| crystal | symmetry | theory | result |
|---|---|---|---|
| LiTi₃Se₆ | P3̄m1, no. 164 | r2SCAN+rVV10 | electron occupation of the 3d subshell per titanium atom 2.7; Ti 3d-band center vs. EF (occupied states) -3.09 eV; electron occupation of the 4p subshell per selenium atom 4.6; Se 4p-band center vs. EF (occupied states) -3.40 eV |
| Y₃Ni₈Pd | R3m, no. 160 | r²SCAN | electron occupation of the 4d subshell per yttrium atom 2.3; Y 4d-band center vs. EF (occupied states) -2.60 eV; electron occupation of the 3d subshell per nickel atom 8.9; Ni 3d-band center vs. EF (occupied states) -1.79 eV; electron occupation of the 4d subshell per palladium atom 9.4; Pd 4d-band center vs. EF (occupied states) -2.74 eV |
| Ba4Pa3VO12 | Im-3m | r²SCAN | electron occupation of the 3d subshell per vanadium atom 3.4; V 3d-band center vs. EF (occupied states) -1.47 eV; electron occupation of the 2p subshell per oxygen atom 4.8; O 2p-band center vs. EF (occupied states) -5.53 eV |
| EuV2O6(IO3) | Pbcm | r²SCAN | electron occupation of the 5d subshell per europium atom 1.1; europium 5d band centre (filled states only, valence band top at zero) -3.10 eV; electron occupation of the 4f subshell per europium atom 6.2; europium 4f band centre (filled states only, valence band top at zero) -1.06 eV; electron occupation of the 3d subshell per vanadium atom 2.9; vanadium 3d band centre (filled states only, valence band top at zero) -3.29 eV |
| LaCu₄Ga₈ | I4/mmm, no. 139 | r²SCAN | electron occupation of the 4s subshell per gallium atom 1.1; Ga 4s-band center vs. EF (occupied states) -6.63 eV; electron occupation of the 4p subshell per gallium atom 2.2; Ga 4p-band center vs. EF (occupied states) -4.29 eV |
| C11H21O2P | P-1 | r2SCAN+rVV10 | electron occupation of the 2p subshell per carbon atom 3.0; carbon 2p band centre (filled states only, valence band top at zero) -4.34 eV; electron occupation of the 1s subshell per hydrogen atom 0.7; hydrogen 1s band centre (filled states only, valence band top at zero) -4.61 eV; electron occupation of the 3p subshell per phosphorus atom 2.1; phosphorus 3p band centre (filled states only, valence band top at zero) -5.32 eV |
| Ce₂Te₄O₁₁ | C2/c, no. 15 | r2SCAN+U | electron occupation of the 5d subshell per cerium atom 1.1; cerium 5d band centre (filled states only, valence band top at zero) -5.39 eV; electron occupation of the 4f subshell per cerium atom 1.2; cerium 4f band centre (filled states only, valence band top at zero) -0.33 eV; electron occupation of the 5s subshell per tellurium atom 1.3; tellurium 5s band centre (filled states only, valence band top at zero) -10.26 eV |
| NdMn2Si2 | I4/mmm | r²SCAN | electron occupation of the 5d subshell per neodymium atom 2.4; Nd 5d-band center vs. EF (occupied states) -2.93 eV; electron occupation of the 3d subshell per manganese atom 5.6; Mn 3d-band center vs. EF (occupied states) -3.17 eV; electron occupation of the 3p subshell per silicon atom 3.2; Si 3p-band center vs. EF (occupied states) -3.34 eV |
| Pd₃CuAu₄ | C2/m, no. 12 | r²SCAN | electron occupation of the 4d subshell per palladium atom 9.5; Pd 4d-band center vs. EF (occupied states) -2.12 eV; electron occupation of the 3d subshell per copper atom 9.8; Cu 3d-band center vs. EF (occupied states) -2.01 eV; electron occupation of the 5d subshell per gold atom 9.7; Au 5d-band center vs. EF (occupied states) -4.18 eV |
| Sr2Pt4AgSi3 | P-4m2 | r²SCAN | electron occupation of the 5d subshell per platinum atom 9.1; Pt 5d-band center vs. EF (occupied states) -3.78 eV; electron occupation of the 4d subshell per silver atom 9.8; Ag 4d-band center vs. EF (occupied states) -4.98 eV; electron occupation of the 3p subshell per silicon atom 3.0; Si 3p-band center vs. EF (occupied states) -3.83 eV |
| Nb₄GeC₂P | P6̄m2, no. 187 | r²SCAN | electron occupation of the 4d subshell per niobium atom 4.1; Nb 4d-band center vs. EF (occupied states) -3.65 eV; electron occupation of the 4s subshell per germanium atom 1.3; Ge 4s-band center vs. EF (occupied states) -9.00 eV; electron occupation of the 4p subshell per germanium atom 2.8; Ge 4p-band center vs. EF (occupied states) -3.12 eV |
| Ti₂IrZn | Cmcm, no. 63 | r²SCAN | electron occupation of the 3d subshell per titanium atom 3.0; Ti 3d-band center vs. EF (occupied states) -2.43 eV; electron occupation of the 5d subshell per iridium atom 8.0; Ir 5d-band center vs. EF (occupied states) -3.94 eV; electron occupation of the 3d subshell per zinc atom 9.9; Zn 3d-band center vs. EF (occupied states) -7.91 eV |
| Y₂Ag₃SbSe₆ | C2/m, no. 12 | r²SCAN | electron occupation of the 4p subshell per selenium atom 4.8; selenium 4p band centre (filled states only, valence band top at zero) -3.01 eV |
| Ba₈In₆O₁₇ | C2/m, no. 12 | r²SCAN | electron occupation of the 5p subshell per barium atom 5.9; barium 5p band centre (filled states only, valence band top at zero) -11.04 eV; electron occupation of the 5s subshell per indium atom 0.6; indium 5s band centre (filled states only, valence band top at zero) -4.89 eV; electron occupation of the 5p subshell per indium atom 0.8; indium 5p band centre (filled states only, valence band top at zero) -2.77 eV |
| AuGaSn | F4̄3m, no. 216 | r²SCAN | electron occupation of the 5s subshell per tin atom 1.5; Sn 5s-band center vs. EF (occupied states) -7.34 eV; electron occupation of the 5p subshell per tin atom 2.5; Sn 5p-band center vs. EF (occupied states) -3.86 eV |
| Bi₂CdF₁₂ | P1̄, no. 2 | r2SCAN+rVV10 | electron occupation of the 2p subshell per fluorine atom 5.6; fluorine 2p band centre (filled states only, valence band top at zero) -1.22 eV |